Computed values

formula	system	method	remark	result
gaseous SnBr2	name: tin dibromide	ωB97M-V//ωB97X-D3(BJ)	-	Sn 5p component of the MO hosting the attached electron after geometry relaxation of the anion 86 %; Br 4p component of the MO hosting the attached electron after geometry relaxation of the anion 11 %; RMS radius of the excess-electron orbital in the relaxed anion 2.1 angstrom
gaseous SnH3(OH)	name: trihydrido(hydroxo)tin	ωB97M-V//ωB97X-D3(BJ)	the ion is at best metastable	Sn 5p component of the MO hosting the attached electron after geometry relaxation of the anion 47 %; Sn 5s component of the MO hosting the attached electron after geometry relaxation of the anion 16 %; O 2p component of the MO hosting the attached electron after geometry relaxation of the anion 15 %; H 1s component of the MO hosting the attached electron after geometry relaxation of the anion 15 %; proportion of the added electron's orbital lying outside the occupied shells of the free atoms at the optimized anion geometry 5 %; RMS radius of the excess-electron orbital in the relaxed anion 2.2 angstrom
gaseous SnH2(SiH3)	name: dihydrido(silyl)tin	ωB97M-V//ωB97X-D3(BJ)	-	Sn 5p component of the MO hosting the attached electron after geometry relaxation of the anion 62 %; Sn 5s component of the MO hosting the attached electron after geometry relaxation of the anion 20 %; H 1s component of the MO hosting the attached electron after geometry relaxation of the anion 9 %; Si 3p component of the MO hosting the attached electron after geometry relaxation of the anion 7 %; RMS radius of the excess-electron orbital in the relaxed anion 2.0 angstrom
gaseous SnMeF2	name: difluoro(methyl)tin	ωB97M-V//ωB97X-D3(BJ)	-	Sn 5p component of the MO hosting the attached electron after geometry relaxation of the anion 34 %; Sn 5s component of the MO hosting the attached electron after geometry relaxation of the anion 26 %; C 2p component of the MO hosting the attached electron after geometry relaxation of the anion 21 %; F 2p component of the MO hosting the attached electron after geometry relaxation of the anion 10 %; RMS radius of the excess-electron orbital in the relaxed anion 2.0 angstrom
gaseous SnMe2Br	name: bromodimethyltin	ωB97M-V//ωB97X-D3(BJ)	-	Sn 5p component of the MO hosting the attached electron after geometry relaxation of the anion 44 %; Sn 5s component of the MO hosting the attached electron after geometry relaxation of the anion 23 %; C 2p component of the MO hosting the attached electron after geometry relaxation of the anion 16 %; Br 4p component of the MO hosting the attached electron after geometry relaxation of the anion 8 %; H 1s component of the MO hosting the attached electron after geometry relaxation of the anion 4 %; RMS radius of the excess-electron orbital in the relaxed anion 2.1 angstrom
gaseous SnI	name: tin monoiodide	ωB97M-V//ωB97X-D3(BJ)	-	Sn 5p component of the MO hosting the attached electron after geometry relaxation of the anion 92 %; I 5p component of the MO hosting the attached electron after geometry relaxation of the anion 7 %; RMS radius of the excess-electron orbital in the relaxed anion 2.1 angstrom
gaseous Sn(vinyl)3	name: trivinyltin	ωB97M-V//ωB97X-D3(BJ)	-	Sn 5p component of the MO hosting the attached electron after geometry relaxation of the anion 52 %; Sn 5s component of the MO hosting the attached electron after geometry relaxation of the anion 23 %; C 2p component of the MO hosting the attached electron after geometry relaxation of the anion 14 %; H 1s component of the MO hosting the attached electron after geometry relaxation of the anion 6 %; RMS radius of the excess-electron orbital in the relaxed anion 2.1 angstrom
gaseous SnH3(NiPr2)	name: (diisopropylamido)trihydridotin	ωB97M-V//ωB97X-D3(BJ)	the ion is at best metastable	Sn 5p component of the MO hosting the attached electron after geometry relaxation of the anion 36 %; N 2p component of the MO hosting the attached electron after geometry relaxation of the anion 19 %; H 1s component of the MO hosting the attached electron after geometry relaxation of the anion 19 %; Sn 5s component of the MO hosting the attached electron after geometry relaxation of the anion 17 %; proportion of the added electron's orbital lying outside the occupied shells of the free atoms at the optimized anion geometry 5 %; RMS radius of the excess-electron orbital in the relaxed anion 2.3 angstrom
gaseous SnHEt3	name: triethylhydridotin	ωB97M-V//ωB97X-D3(BJ)	the ion is at best metastable	Sn 5p component of the MO hosting the attached electron after geometry relaxation of the anion 38 %; H 1s component of the MO hosting the attached electron after geometry relaxation of the anion 20 %; C 2p component of the MO hosting the attached electron after geometry relaxation of the anion 16 %; Sn 5s component of the MO hosting the attached electron after geometry relaxation of the anion 14 %; C 2s component of the MO hosting the attached electron after geometry relaxation of the anion 5 %; proportion of the added electron's orbital lying outside the occupied shells of the free atoms at the optimized anion geometry 7 %
gaseous Sn(tBu)(NMe2)2	name: (tert-butyl)bis(dimethylamido)tin	ωB97M-V//ωB97X-D3(BJ)	-	Sn 5p component of the MO hosting the attached electron after geometry relaxation of the anion 39 %; N 2p component of the MO hosting the attached electron after geometry relaxation of the anion 18 %; C 2p component of the MO hosting the attached electron after geometry relaxation of the anion 16 %; Sn 5s component of the MO hosting the attached electron after geometry relaxation of the anion 15 %; H 1s component of the MO hosting the attached electron after geometry relaxation of the anion 7 %; RMS radius of the excess-electron orbital in the relaxed anion 2.3 angstrom
gaseous SnMe2(OMe)	name: methoxodimethyltin	ωB97M-V//ωB97X-D3(BJ)	-	Sn 5p component of the MO hosting the attached electron after geometry relaxation of the anion 49 %; Sn 5s component of the MO hosting the attached electron after geometry relaxation of the anion 24 %; C 2p component of the MO hosting the attached electron after geometry relaxation of the anion 17 %; H 1s component of the MO hosting the attached electron after geometry relaxation of the anion 5 %; RMS radius of the excess-electron orbital in the relaxed anion 2.0 angstrom
gaseous SnHMe	name: hydrido(methyl)tin	ωB97M-V//ωB97X-D3(BJ)	-	Sn 5p component of the MO hosting the attached electron after geometry relaxation of the anion 98 %; RMS radius of the excess-electron orbital in the relaxed anion 2.2 angstrom
gaseous Sn(iPr)(NMe2)3	name: tris(dimethylamido)(isopropyl)tin	ωB97M-V//ωB97X-D3(BJ)	-	Sn 5p component of the MO hosting the attached electron after geometry relaxation of the anion 33 %; N 2p component of the MO hosting the attached electron after geometry relaxation of the anion 29 %; Sn 5s component of the MO hosting the attached electron after geometry relaxation of the anion 18 %; C 2p component of the MO hosting the attached electron after geometry relaxation of the anion 6 %; H 1s component of the MO hosting the attached electron after geometry relaxation of the anion 5 %; proportion of the added electron's orbital lying outside the occupied shells of the free atoms at the optimized anion geometry 5 %
gaseous SnMe3(OPh)	name: trimethyl(phenoxo)tin	ωB97M-V//ωB97X-D3(BJ)	-	Sn 5p component of the MO hosting the attached electron after geometry relaxation of the anion 41 %; Sn 5s component of the MO hosting the attached electron after geometry relaxation of the anion 20 %; C 2p component of the MO hosting the attached electron after geometry relaxation of the anion 17 %; O 2p component of the MO hosting the attached electron after geometry relaxation of the anion 10 %; H 1s component of the MO hosting the attached electron after geometry relaxation of the anion 5 %; RMS radius of the excess-electron orbital in the relaxed anion 2.2 angstrom
gaseous SnHCl	name: chlorohydridotin	ωB97M-V//ωB97X-D3(BJ)	-	Sn 5p component of the MO hosting the attached electron after geometry relaxation of the anion 94 %; Cl 3p component of the MO hosting the attached electron after geometry relaxation of the anion 5 %; RMS radius of the excess-electron orbital in the relaxed anion 2.1 angstrom
gaseous SnH3(NEt2)	name: (diethylamido)trihydridotin	ωB97M-V//ωB97X-D3(BJ)	the ion is at best metastable	Sn 5p component of the MO hosting the attached electron after geometry relaxation of the anion 40 %; N 2p component of the MO hosting the attached electron after geometry relaxation of the anion 19 %; H 1s component of the MO hosting the attached electron after geometry relaxation of the anion 17 %; Sn 5s component of the MO hosting the attached electron after geometry relaxation of the anion 15 %; proportion of the added electron's orbital lying outside the occupied shells of the free atoms at the optimized anion geometry 4 %; RMS radius of the excess-electron orbital in the relaxed anion 2.3 angstrom